Simulation summary

Compound, Symmetry, System, Functional, Surface energy [J/m²]
ordered Zr0.5Ti0.5S3, Pm, (10-3) surface, r²SCAN+rVV10, 0.35